Simulation summary

According to r2SCAN meta-GGA, amorphous Zr0.63Ti0.37O2 (remark: a learned potential made the glass) has an ε(0) of 25.0.
According to r2SCAN meta-GGA, amorphous In67Zn33 oxide (remark: a learned potential made the glass) has an ε(0) of 15.2.
According to r2SCAN meta-GGA, amorphous Si0.92Al0.08O1.96 (remark: a learned potential made the glass) has an ε(0) of 3.91.
At the r2SCAN meta-GGA level, amorphous Hf0.48Sc0.23Al0.19La0.1O1.74 (remark: a learned potential made the glass) shows an ε(0) of 16.8.
At the r2SCAN meta-GGA level, non-crystalline La0.58Hf0.29Y0.13Ox (remark: a learned potential made the glass) shows an ε(0) of 22.9.
According to r2SCAN meta-GGA, amorphous Ge28Se72 (remark: a learned potential made the glass) has an ε(0) of 8.10.
At the r2SCAN meta-GGA level, amorphous As37S39Se24 (remark: a learned potential made the glass) shows an ε(0) of 10.4.
At the r2SCAN meta-GGA level, amorphous Ge23Sb23Se29Te25 (remark: a learned potential made the glass) shows an ε(0) of 26.2.
At the r2SCAN meta-GGA level, amorphous Al68Mg18P14 oxide (remark: a learned potential made the glass) shows an ε(0) of 7.97.
According to r2SCAN meta-GGA, amorphous B0.66Si0.19Al0.15O1.595 (remark: a learned potential made the glass) has an ε(0) of 3.85.
According to r2SCAN meta-GGA, amorphous Zn46In26Sn15Ga13 oxide (remark: a learned potential made the glass) has an ε(0) of 14.8.
At the r2SCAN meta-GGA level, amorphous Zn0.79In0.13Mg0.08O1.065 (remark: a learned potential made the glass) shows an ε(0) of 11.6.
According to r2SCAN meta-GGA, amorphous Si (ρ = 2.285 g/cm³) (remark: a learned potential made the glass) has an ε(0) of 15.2.
According to r2SCAN meta-GGA, non-crystalline In0.42Sn0.36Zn0.13Hf0.09Ox (remark: a learned potential made the glass) has an ε(0) of 15.1.
According to r2SCAN meta-GGA, amorphous Zr45Al44Hf11 oxide (remark: a learned potential made the glass) has an ε(0) of 17.4.
At the r2SCAN meta-GGA level, amorphous Ga20Ge44Se36 (remark: a learned potential made the glass) shows an ε(0) of 18.5.
According to r2SCAN meta-GGA, amorphous Ge40S23Te37 (remark: a learned potential made the glass) has an ε(0) of 22.7.
According to r2SCAN meta-GGA, amorphous Zr0.42Hf0.32Si0.26O2 (remark: a learned potential made the glass) has an ε(0) of 16.8.
According to r2SCAN meta-GGA, amorphous La68Hf32 oxynitride with 23% N (remark: a learned potential made the glass) has an ε(0) of 25.4.
At the r2SCAN meta-GGA level, amorphous Ti85Ba15 oxide (remark: a learned potential made the glass) shows an ε(0) of 25.1.
According to r2SCAN meta-GGA, amorphous Hf0.7Al0.18Sc0.12O1.85 (remark: a learned potential made the glass) has an ε(0) of 17.8.
According to r2SCAN meta-GGA, amorphous B0.59P0.23Al0.18O1.73 (remark: a learned potential made the glass) has an ε(0) of 4.20.
At the r2SCAN meta-GGA level, amorphous La35Sc26Ti23Zr16 oxide (remark: a learned potential made the glass) shows an ε(0) of 21.8.
According to r2SCAN meta-GGA, amorphous B0.54Si0.3Ba0.16O1.57 (remark: a learned potential made the glass) has an ε(0) of 5.62.